Simulation summary

1. interstitial H near the interface of SiO2 on relaxed Si0.5Ge0.5(001), Si0.5Ge0.5 side of interface 1, 8.6 Å in, coordinated by 2 Si when charged +1 and by 1 Si when charged -1: r2SCAN (remark: one site in one model; shallow levels aren't counted) most stable defect charge state with the Fermi energy at the valence-band maximum of Si0.5Ge0.5 1 e, stable charge state for the Fermi level at the Si0.5Ge0.5 conduction band minimum -1 e